- Cd5 Hg2 Te7 (Cm), neutral Hg antisite on the Te site (Hg_{Te}) (site 6 of 7), 42-atom host supercell, chemical potentials taken from the elemental phases: r2SCAN+D3(BJ)-ATM (remark: doubtful: it includes the strain energy of another functional's geometry) formation energy 3.02 eV
- Ba1 In1 O1 Sr2 (P4/mmm), neutral Sr-site vacancy (V_{Sr}), 30-atom host supercell, chemical potentials taken from the elemental phases: DFT-r2SCAN formation energy 1.32 eV
- Mo1 Se3 Te1 W1 (Pmm2), neutral Se interstitial (Se_{i}), 24-atom host supercell, chemical potentials taken from the elemental phases: rVV10 (remark: doubtful: the cells may differ in a second way, such as a distortion that only some of them made, so their differences needn't come from the stated change) formation energy 2.84 eV
- Ca2 P1 Rh3 (R-3m), neutral Ca-site vacancy (V_{Ca}), 24-atom host supercell, chemical potentials taken from the elemental phases: DFT (LDA) (remark: doubtful: it includes the strain energy of another functional's geometry) formation energy 2.56 eV
- Hf2Mo3Cr (R-3m), neutral Mo vacancy, 24-atom cell, from the pure elements: DFT-PBEsol formation energy 3.53 eV
- Y3Zn2Al7 (R-3m), neutral Y vacancy (20-fold site), 48-atom cell, from the pure elements: r2SCAN+SOC formation energy 2.70 eV
- Fe1 Nb1 Pd14 (P4/mmm), neutral Pd-site vacancy (V_{Pd}) (site 3 of 5), 32-atom host supercell, chemical potentials taken from the elemental phases: SevenNet-0 (machine-learned potential) formation energy 1.01 eV
- Rh2Cd5 (Pbam), neutral Ar interstitial, 28-atom cell, Rh-rich: DFT-HSE06 (remark: doubtful: it includes the strain energy of another functional's geometry) formation energy 4.41 eV
- Cl6 Fr2 Na1 Tl1 (Fm-3m), neutral Tl antisite on the Na site (Tl_{Na}), 40-atom host supercell, chemical potentials taken from the elemental phases: vdW-DF-cx (remark: doubtful: it includes the strain energy of another functional's geometry) formation energy 1.89 eV
- Al1 C2 Ge1 Nb4 (P-6m2), neutral interstitial Ar (Ar_{i}), 32-atom host supercell, chemical potentials taken from the elemental phases: DFT-HSE06 (remark: doubtful: it includes the strain energy of another functional's geometry) formation energy 7.92 eV
- Ga2 In2 S1 Te5 (Cm), neutral Ga interstitial (Ga_{i}), 30-atom host supercell, chemical potentials taken from the elemental phases: DFT (LDA) (remark: doubtful: it includes the strain energy of another functional's geometry) formation energy 0.50 eV
- La2YGaN (P4/mmm), neutral Ga-on-La antisite, 30-atom cell, from the pure elements: DFT-PBEsol (remark: doubtful: the cell's symmetry or starting geometry may have kept it from a lower structure) formation energy 2.12 eV
- Ge1 I1 La1 (P-3m1), neutral interstitial O (O_{i}), 24-atom host supercell, chemical potentials taken from the elemental phases: MACE-MPA-0 (machine-learned potential) (remark: doubtful: it includes the strain energy of another functional's geometry) formation energy -4.03 eV
- Hf2 N4 Sc1 Zr1 (P2/m), neutral Zr-site vacancy (V_{Zr}), 32-atom host supercell, chemical potentials taken from the elemental phases: MS0 (remark: doubtful: it includes the strain energy of another functional's geometry) formation energy 2.42 eV
- Ag1 F6 V1 (R-3), neutral F-site vacancy (v_{F}), 32-atom host supercell, chemical potentials taken from the elemental phases: WC (remark: doubtful: it includes the strain energy of another functional's geometry) formation energy 2.93 eV
- S8 Sn1 Ti2 Zr1 (P2/m), neutral S-site vacancy (V_{S}) (site 3 of 4), 24-atom host supercell, chemical potentials taken from the elemental phases: SCAN+rVV10 (remark: doubtful: it includes the strain energy of another functional's geometry) formation energy 1.98 eV
- Hf1 Mo1 Zn1 Zr1 (F-43m), neutral Mo-site vacancy (V_{Mo}), 32-atom host supercell, chemical potentials taken from the elemental phases: PET-OMat-S (machine-learned potential) formation energy 0.72 eV
- Au5 Ba4 Ge3 (Cm), neutral Ba-site vacancy (V_{Ba}) (next to 6 Au, 1 Ba and 6 Ge), 36-atom host supercell, chemical potentials taken from the elemental phases: DFT-PBEsol formation energy 2.98 eV
- Lu1 Na1 O8 Pd6 (Pm-3), neutral Pd interstitial (Pd_{i}), 32-atom host supercell, chemical potentials taken from the elemental phases: DFT-PBEsol formation energy 4.32 eV
- Mo11 W1 (Immm), neutral Mo-site vacancy (V_{Mo}) (site 3 of 5), 24-atom simulation cell, Mo-rich chemical potentials: DFT-HSE06 (remark: doubtful: it includes the strain energy of another functional's geometry) formation energy 3.95 eV
- B1 Ca1 Pt3 (P-6m2), neutral interstitial N (N_{i}), 30-atom host supercell, chemical potentials taken from the elemental phases: r2SCAN+SOC (remark: doubtful: it includes the strain energy of another functional's geometry) formation energy 1.90 eV
- In1 La1 Sr2 Te4 (P2/m), neutral Sr-site vacancy (V_{Sr}) (site 2 of 2), 32-atom host supercell, chemical potentials taken from the elemental phases: r2SCAN+rVV10 formation energy 4.17 eV
- Al1 Cu1 Ir1 Mg1 (F-43m), neutral Ir antisite on the Cu site (Ir_{Cu}), 32-atom host supercell, chemical potentials taken from the elemental phases: DFT-PBEsol (remark: doubtful) formation energy -0.97 eV
- Hf2ZrTiSe8 (P3m1), neutral Se vacancy (site 4 of 8), 36-atom cell, from the pure elements: r2SCAN+rVV10 (remark: doubtful: it includes the strain energy of another functional's geometry) formation energy 4.08 eV